* rutile GeO2 in P42/mnm, Sb on Ge's site next to a vacancy of Ge, charge -2, spin 1/2, about C1 symmetry, nucleus: Ge with 6 O at 1.74 to 1.96 Å, 1.91 Å from the atom with the most spin: PBEsol on HSE06 geometries germanium-73 quadrupole coupling constant (QCC) 30.2 MHz, ∫(ρ↑ − ρ↓) dV over the atom's Voronoi cell -0.006 electrons